Simulation summary

Q: What does HSE06 give for Os incorporated on the Sn sublattice (Os<sub>Sn</sub>) in cassiterite (O<sub>2</sub>Sn) (most favourable atomic arrangement for each defect charge) (remark: the supercell may bias an open shell's anisotropy; not checked against measurements)?
A: The thermodynamic transition level ε(+1/0) relative to the valence band maximum at a hydrostatic volumetric strain of -1.5% is 2.185 eV, the thermodynamic transition level ε(+1/0) relative to the valence band maximum at a hydrostatic volumetric strain of +1.5% is 2.152 eV, the (+1/0) charge transition level above the VBM at -2% biaxial strain in the (001) plane is 2.153 eV, the (+1/0) charge transition level above the VBM at +2% biaxial strain in the (001) plane is 2.211 eV, the defect level E(+1/0) − E<sub>v</sub>, uniaxially stressed along [100] to -1% strain is 2.167 eV and the defect level E(+1/0) − E<sub>v</sub>, uniaxially stressed along [100] to +1% strain is 2.173 eV.